Calculated properties

r2SCAN+D3(BJ) run on AlSb (No. 119) finished: highest zone-centre vibration of the computed cell = 348.1 cm⁻¹
HSE03 run on ScGeBiTe₄, ultrathin sheet (remark: doubtful) finished: electron affinity = 4.9 eV
GGA-PBE run on MgZnGe₂O₆ (No. 26), neutral vacancy on the zinc sublattice (V_Zn), 40-site supercell, all Δμ = 0 relative to the elemental phases finished: defect formation energy = 5.4 eV
GGA-PBEsol run on BaWO₄ (No. 15), chlorine-for-oxygen substitution (Cl_O), site fraction 1/16 (remark: doubtful: it relaxed to a cell whose proportions differ from the given one's by over 8%) finished: net spin moment of the cell = 1 μB, largest spin moment on one atom = 0.659 μB
GGA-PBE run on (110)-oriented CoNiAl₂ surface (No. 123), 10.2 Å slab finished: density of states within about 0.2 eV of the Fermi level = 0.538 states/eV per atom, spin polarisation near the Fermi level = 13.96 %, largest spin moment on one atom = 0.398 μB
PET-OMAD-S (machine-learned potential) run on ZrSi₂N₄ (No. 227) finished: energy of formation = -1.1 eV/atom
SCC-DFTB (tight binding) run on (001)-oriented Ag surface, 8.3 Å slab finished: density of states within about 0.2 eV of the Fermi level = 0.279 states/eV per atom
GGA-PBEsol run on (11-20)-oriented PtSeTe surface (No. 156), 5.9 Å slab finished: mean distance to the nearest neighbour = 2.510 Å, distance between the film's outermost nuclei = 3.730 Å, shortest distance between two atoms = 2.426 Å
GGA-PBEsol run on NiB (Cmcm), neutral Ni vacancy, 24-atom cell finished: density of states within about 0.4 eV of the Fermi level = 0.320 states/eV per atom
rSCAN run on SnSi₇ (No. 156) finished: density of states within about 0.4 eV of the Fermi level = 0.072 states/eV per atom
vdW-DF-cx run on (11-20)-oriented PbSnSSe surface (No. 160), 6.3 Å slab finished: electron affinity = 4.0 eV
GGA-PBE run on Zn₃S₂Se (No. 156), phosphorus-for-sulfur substitution (P_S) (site 2 of 2), site fraction 1/8 (remark: doubtful) finished: net spin moment of the cell = 0.222 μB, largest spin moment on one atom = 0.073 μB
GGA-PBEsol run on Al3Sn (I4/mmm), neutral Al vacancy (site 1 of 2), 32-atom cell finished: density of states within about 0.4 eV of the Fermi level = 0.478 states/eV per atom
WC run on WMoTe2Se2, sheet finished: density of states within about 0.4 eV of the Fermi level = 0.256 states/eV per atom
MACE-MPA-0+D3(BJ) (machine-learned potential) run on Sb4Se3Te3 (P-1), sheet, 1 layer finished: cleavage energy = 0.4 J/m2
revPBE run on (11-20)-oriented In₂PAs surface (No. 156), 8.4 Å slab finished: ionization energy = 5.1 eV
r²SCAN run on CdHgTe2 (P-4m2) finished: volume = 35 Å³/atom
r²SCAN run on AgCu5Sn2 (Pmm2), Li substituting for Ag, 1 in 4 finished: lattice constant a = 4.327 Å, lattice constant b = 5.732 Å, lattice constant c = 4.769 Å, mean distance from the doped site to its 12 nearest neighbours = 2.826 Å, change in volume per atom = -0.836 %
GGA-PBEsol run on WMo₂S₆, neutral molybdenum antisite on the tungsten site (Mo_W) in a sheet, periodic cell with 36 atoms finished: height between the outermost atoms = 3.121 Å, mean outward shift of the defect site's first shell of neighbours = -0.001 Å, largest shift of a host atom = 0.005 Å
rev-vdW-DF2 run on (10-10)-oriented WN surface (No. 186), 10.1 Å slab (remark: doubtful: it includes the strain energy of another functional's geometry) finished: surface energy = 1.6 J/m2
r²SCAN run on Ge₄Si₃C (No. 156) finished: energy of formation = 0.3 eV/atom
TPSS run on Y₄Hf₂TiSnO₁₄ (No. 12) finished: volume = 13 Å³/atom
GGA-PBE run on HgZnTe₂ (No. 156) finished: lattice constant a = 4.524 Å, lattice constant c = 7.471 Å, density = 6.534 g/cm³, mean distance to the nearest neighbour = 2.736 Å, shortest distance between two atoms = 2.684 Å
r²SCAN run on rutile GeO2 (P42/mnm), (101) surface, 4.8 Å film finished: mean distance to the nearest neighbour = 1.733 Å, distance between the film's outermost nuclei = 4.125 Å, shortest distance between two atoms = 1.729 Å